Simulation summary

* zircon-type VScO₄, La substitutional on vanadium (La(V)), 25% La-doped: mTASK net spin moment of the cell 2 μB, largest spin moment on one atom 0.792 μB
* Sb₂S₃ [P2₁/c], Si substitutional on Sb (Si(Sb)) (site 1 of 2), 1-in-16 replacement: r2SCAN+D3(BJ) net spin moment of the cell 1 μB, largest spin moment on one atom 0.252 μB
* Ba3V2O8 [R-3m], As substituting for O (5-fold site), 1 in 16: GGA-PBEsol net spin moment of the cell 0.998 μB, largest spin moment on one atom 0.354 μB
* Ba2YB2O6Cl [P21/m], neutral Ba vacancy (15-fold site), 48-atom cell: r²SCAN (remark: doubtful) net spin moment of the cell 0.000 μB